DFT results

We ran r²SCAN+rVV10 on the reaction O-H* + O-Sn(NMe2)3* → (O)2Sn(NMe2)2* + HNMe2 (later ligand exchange; following O-H* + Sn(NMe2)4 → O-Sn(NMe2)3* + HNMe2; the grafted Sn is bonded to two O of the surface) on amorphous InGaZnO4 with 6.9 OH per nm² (1.16 nm² cell) (remark: one patch of a glass that a learned potential made; other bonds change too) and found that its ΔZPE of reaction (to separated products) is 0.01 eV.

When the reaction HfCl4 → HfCl3* + Cl* at a full inhibitor layer of 1,2,4-triazole (bound by triazole → C2H3N3*; 3.8 per nm²), less one molecule per cell, on bare Ru(0001) (1.57 nm² cell) is calculated with optB88-vdW//r²SCAN+rVV10 (remark: not checked against measurements; the inhibitors move aside, over an unknown barrier), the ΔE, separated reactants → adsorbed products is -2.66 eV.

When the etch step (*Si)SiCl3 → *SiCl + SiCl2(g) (SiCl2 leaving) on Si(111), with one H on each top Si atom (1.15 nm² cell) is calculated with ωB97M-V//r²SCAN+rVV10 (remark: r2SCAN+rVV10 missed its lab check on desorption), the ΔE to the separated products is 1.80 eV and the product desorption energy is 0.30 eV.

We ran scalar-relativistic MP2 on an isolated system of one neutral zirconium atom and one neutral bismuth atom (head-on approach along the lowest potential curve found, at the stated c.m. energy) (remark: not checked against measurements) and found that its minimum interatomic separation R_min in a collision at 300 eV is 1.000 Å, its minimum interatomic separation R_min in a collision at 1000 eV is 0.745 Å and its minimum interatomic separation R_min in a collision at 3000 eV is 0.541 Å.

We ran r²SCAN+rVV10//rev-vdW-DF2 on the elementary step Rh(PF3)4* + * → Rh(PF3)3* + PF3* on Rh(111) (remark: this method puts whole depositions too far uphill; a bond is so stretched that an adsorbate may be little more than its pieces; the slab's lower magnetic state isn't used) and found that its ΔE of reaction with adsorbates at infinite separation is -1.52 eV.

When the reaction Mo(CO)6 → MoC6O6(CH3)* (in which the surface's Si-C bond parts, with what it took from the surface in brackets) on amorphous SiO2 with 4.1 Si-CH3 per nm² (1.45 nm² cell) is calculated with HSE06-D3(BJ)//r²SCAN+rVV10 (remark: r2SCAN+rVV10 missed its lab check on barriers; may include the release of crowding strain; one patch of a glass that a learned potential made; the slab may have a lower form), the barrier height measured from the adsorbed state is 3.63 eV and the TS energy relative to separated reactants is 2.97 eV.

When an O atom (neighbours Zn at 1.95 Å (which has 4 O), In at 2.18 Å (6 O), In at 2.20 Å (4 O), In at 2.23 Å (5 O); 2.85 Å from the defect) at an O vacancy holding two H (charge 0; as two H on metals; the missing O was bonded to 2 In and 2 Zn; nearest metals Zn at 1.8 Å, In at 2.2 Å, In at 2.4 Å, Zn at 3.0 Å and Ga at 3.4 Å) in amorphous In-Ga-Zn-O (In:Ga:Zn = 1:1:2) is calculated with LAK ΔSCF on r²SCAN geometries (remark: not checked against measurements; a learned potential made the glass), the O 1s chemical shift in binding energy, referenced to the average of all O sites in the defect-free film is 0.34 eV.

When the reaction MoO2Cl* + H2 → MoHOCl(OH)* on (0001) face of AlN with NH2 on three quarters of the surface aluminum atoms and NH3 on the remainder, after MoO2Cl2 converts one N-H* site to N-MoO2Cl* with loss of HCl (supercell area 1.00 nm², p_gas = 10 Pa) is calculated with transition-state theory on ωB97M-V//r²SCAN+rVV10 (remark: not checked against measurements; the polar slab has an unscreened field; the precursor's own reaction is doubtful; the reference surface relaxed to a lower form; with estimated vibrations), the lg(k/s⁻¹) for the reaction starting from the adsorbed state, 250 °C is -7.2.

When MoOCl4 adsorbed on bare TiN(100) (1.16 nm² cell) is calculated with transition-state theory on rev-vdW-DF2//r²SCAN+rVV10 (remark: not checked against measurements; the adsorbed molecule has a nearly broken bond), the activation energy for molecular desorption from the Arrhenius equation at 250 °C is 4.94 eV, the log10 of the rate constant for non-dissociative desorption in s⁻¹ at 150 °C is -40.3, the log10 of the rate constant for non-dissociative desorption in s⁻¹ at 250 °C is -29.1, the log10 of the rate constant for non-dissociative desorption in s⁻¹ at 350 °C is -21.4 and the log10 of the rate constant for non-dissociative desorption in s⁻¹ at 450 °C is -15.9.

When a surface W atom (bonded to 10 W, and to As of the adsorbate; 0.1 Å above the adsorbate-free surface's top heavy atom) beside reacted AsH3 (split into As (on W) and 3 × H (on W)) on clean W(110) (0.88 nm⁻² coverage) is calculated with r²SCAN on r²SCAN+rVV10 geometries (remark: other products may be lower), the ground-state Bader charge of W is 0.10 e and the W Bader charge (core-hole state, incl. hole charge) is -0.47 e.

We ran rev-vdW-DF2//r²SCAN+rVV10 on the reaction aniline → C6H6N* + H* (by C-H scission) on clean Co(0001) (0.84 nm² periodic slab model) (remark: r2SCAN+rVV10 missed its lab check on barriers) and found that its barrier height measured from the adsorbed state is 0.95 eV and its TS energy relative to separated reactants is -0.86 eV.

We ran rev-vdW-DF2 on La(iPrCp)3 adsorbed on bare Cu(111) (molecularly adsorbed at 0.67 per nm²) (remark: the same calculation in r2SCAN+rVV10 missed its lab check) and found that its adsorption energy E_ads (negative = exothermic) is -1.51 eV.